First-principles data

[MACE-MPA-0 (machine-learned potential)] Sr2ZrTiO6 (Fm-3m, no. 225) (remark: doubtful: the cell and its end members may not have kept one structure): enthalpy of mixing ΔH_mix from the Pm-3m end members SrTiO3 and SrZrO3 = 4.362 meV/atom